Calculated properties

## BeGa$_2$O$_4$ (R$\bar{3}$)
r2SCAN results
density: 4.53 g cm⁻³
E$_{hull}$ (compound itself excluded from the hull): 14 meV/atom
cohesive energy (E$_{coh}$): 5.30 eV per atom

## MgNi8Zn11Ge4 (Cm)
HSE06 results
calculated electronic band gap: 0.00 eV

## LiBa$_4$NiW$_2$O$_{12}$ (C2/m)
r²SCAN+U results
density: 7.36 g cm⁻³
E$_{hull}$ (compound itself excluded from the hull): 26 meV/atom

## RbSnSb (P6$_3$mc)
the study of doping limits (r²SCAN+rVV10, against HSE06's band edges) results
p-type doping limit relative to the valence band maximum: -0.62 eV
E$_{CBM}$ − E$_{pin}$ for n-type doping: -0.24 eV

## Ti2Ta2O9 (C2/c)
r2SCAN results
heat of formation: -3.18 eV per atom

## W$_3$Se$_5$S (Cmc2$_1$)
HSE06 results
calculated lowest direct bandgap: 1.78 eV
calculated fundamental gap including spin–orbit effects: 1.58 eV

## Zn2Ge3O8 (P4332)
an optimally tuned hybrid (PBE-based) results
optimally tuned α$_{SR}$: 27.3 %
WF spread Ω for the orbital used to tune the hybrid: 0.87 Å²

## AgPd$_7$O$_{12}$ (P2/m)
r²SCAN+U results
net magnetization: 0.00 μB/atom

## TaO2F (R32)
HSE06 results
calculated lowest direct bandgap: 4.98 eV
experimental value: TaO2F (Pm-3m): optical gap = 4.1 eV (powder, diffuse reflectance)

## Ni2ZnGe (Fm-3m)
r2SCAN results
B$_0$: 179 GPa

## Ba3La2Bi3 (P63/mcm), (10-10) surface
r²SCAN+rVV10 results
E$_{surf}$: 0.59 J m-2

## Pd$_3$Au$_3$Zn$_2$Al$_4$ (P1)
r2SCAN results
net magnetization: 0.00 μB/atom

## Lu$_5$Se$_6$S$_2$ (P4$_3$32), (100) facet
r2SCAN results
ionization energy: 5.67 eV

## AgVMoO5(TeO3) (P21/c)
r2SCAN results
V/N: 15.1 Å³ per atom

## LaAcCoAlO6 (P42/mmc), (110) surface, no spin
r2SCAN results
E$_{surf}$: 1.80 J m-2

## nickel selenate (NiSeO$_4$) (Cmcm)
r²SCAN+rVV10 results
heat of formation: -0.93 eV per atom